r2SCAN meta-GGA predicts that Sc8P3OS4 [R-3m] has a formation energy of -2.06 eV/atom. r2SCAN+U predicts that ilmenite-type NiMnO₃ has a formation energy of -1.66 eV/atom. r2SCAN meta-GGA predicts that Ca2YPt9 [R-3m] has a formation energy of -0.88 eV/atom. r2SCAN meta-GGA predicts that AcP3N6 [Ibam] has a formation energy of -0.72 eV/atom. r2SCAN meta-GGA gives LiCeClF₄ [C2/m] a formation energy of -3.44 eV/atom. r2SCAN meta-GGA gives LiBa₃SbO₆ [R3̄c] a formation energy of -2.54 eV/atom. r2SCAN meta-GGA predicts that La₃RhAu₂ [C2/m] has a formation energy of -0.82 eV/atom. r2SCAN+U predicts that CaLaV2O6 [Pm] has a formation energy of -3.12 eV/atom. r2SCAN meta-GGA predicts that Hf₄MoAl₃ [P4/mmm] has a formation energy of -0.30 eV/atom. r2SCAN+rVV10 predicts that K₄ThPu₃Se₈ [R3̄m] has a formation energy of -1.85 eV/atom. r2SCAN meta-GGA predicts that Pd₅Ag₂Au₂ [P1̄] has a formation energy of -0.08 eV/atom. r2SCAN meta-GGA predicts that Cu14Sc14O37 [P1] has a formation energy of -2.33 eV/atom. r2SCAN meta-GGA predicts that Cr₂RhB₂ [Immm] has a formation energy of -0.26 eV/atom. r2SCAN+rVV10 gives mercuric selenide [Pmmn] a formation energy of -0.18 eV/atom. Experimentally, HgSe (sphalerite, F-43m) has a formation enthalpy of -58.6 kJ/mol. r2SCAN+rVV10 gives Co(SCN)2 [C2/m] a formation energy of 0.13 eV/atom. In experiments on it, the formation enthalpy is 24.2 kcal/mol (298 K, thiocyanate). r2SCAN meta-GGA predicts that RbSr₂BiO₅ [Immm] has a formation energy of -2.11 eV/atom. r2SCAN+rVV10 predicts that SnGe₂F₈ [C2/m] has a formation energy of -2.43 eV/atom. r2SCAN meta-GGA gives Y₃NiGa₅ [P6̄2m] a formation energy of -0.74 eV/atom. r2SCAN meta-GGA gives Sr₂Pd₃PtIn₄ [P4̄m2] a formation energy of -0.71 eV/atom. r2SCAN meta-GGA predicts that ScZrCoRu [F-43m] has a formation energy of -0.52 eV/atom. r2SCAN meta-GGA predicts that TiTa₅Mn₄ [P4/mmm] has a formation energy of -0.09 eV/atom. r2SCAN+rVV10 gives Na₃Cr₂VTe₆ [C2/m] a formation energy of -0.75 eV/atom. r2SCAN meta-GGA gives Cs₂YF₅ [P4/mmm] a formation energy of -3.67 eV/atom. r2SCAN meta-GGA predicts that FeV₂Se₄ [C2/m] has a formation energy of -0.80 eV/atom.